Simulation summary

| Compound | Symmetry | System | Method | Result | experimental value |
|---|---|---|---|---|---|
| Ni7Sb2 | C2/m | (310) surface | learned potential, on a structure that it relaxed and DFT didn't | adsorption energy of C by a learned potential, which relaxed the structure 1.99 eV; adsorption energy of O by a learned potential, which relaxed the structure 0.21 eV; adsorption energy of C less that of O by a learned potential, which relaxed the structure 1.77 eV | - |
| full-Heusler GaVRu2 | - | - | r²SCAN+rVV10 | density 10.14 g/cm³; cohesive energy 5.90 eV/atom; states at Fermi level 0.13 per eV per atom | - |
| Pb2Zr3H4 | I4/mmm | - | DFT-r2SCAN | energy of formation -0.41 eV/atom | - |
| RhEuSr3O6 | R-3c | - | DFT-r2SCAN | calculated least direct gap 0.41 eV | - |
| Ni5U | P6/mmm | NSP calculation | DFT-r2SCAN | density 11.52 g/cm³; cohesive energy 4.95 eV/atom; states at Fermi level 0.948 per eV per atom | Ni5U (face-centered cubic, F-43m): density = 11.31 g/cm³ |
| AcCsTe2 | R-3m | - | r²SCAN+rVV10 | energy of formation -1.78 eV/atom | - |
| NiCuZn | C2/m | - | DFT-r2SCAN | energy of formation -0.12 eV/atom | - |
| MgZr2N3 | Immm | - | DFT-r2SCAN | shear modulus 162 GPa; Young's modulus 392 GPa | - |
| Ti4MoC3N2 | R-3m | - | DFT-r2SCAN | net moment 0.00 μB/atom | - |
| CaHfN2 | R-3m | - | DFT-HSE06 | calculated band gap 1.46 eV | - |
| TiRe (B2) with the Re-richness parameter set to 0.2 | - | - | PBE (five facets) | mean surface energy 1.64 J/m²; share of the leading facets 91.8 %; mean surface stress 0.477 N/m | - |
| xenotime-type LuPO4 | - | - | DFT-r2SCAN | net moment 0.00 μB/atom | - |
| InNiPr | C2/m | NSP calculation | DFT-r2SCAN | energy of formation -0.49 eV/atom | - |
| CuY | Pm-3m | (110) facet | DFT-PBE | surface energy 1.06 J/m2 | - |
| PtIn | P63/mmc | - | DFT-r2SCAN | energy of formation -0.63 eV/atom | - |
| ⅔ H + ⅓ Br on Si(111) | - | - | DFT-HSE06 | electron affinity 4.42 eV | - |